Calculated properties

[LDA] C49 hafnium digermanide, -0.75% biaxial strain in the (001) plane: theoretical band gap = 0.00 eV; vs lab value: unstrained HfGe2 (Cmcm): band gap = 0 eV (a metal, no gap)
[MS-B86bl] tetragonal HfMnAu₄ (P4/mmm): density of states within about 0.2 eV of the Fermi level = 0.353 states/eV per atom, spin polarisation near the Fermi level = 19.77 %, largest spin moment on one atom = 4.130 μB